DFT results

MACE-MPA-0 (machine-learned potential) run on In2ZnSnN4 (space group No. 6) finished: formation energy per atom = 0.05 eV per atom
DFT-r2SCAN run on Cd2Zn3S3Se2 (space group No. 160) finished: formation energy per atom = -0.82 eV per atom
DFT-HSE06 run on Na2TaBiO6 (space group No. 146) finished: formation energy per atom = -1.87 eV per atom
r2SCAN+SOC run on Zr4RhGe (space group No. 97) finished: formation energy per atom = -0.67 eV per atom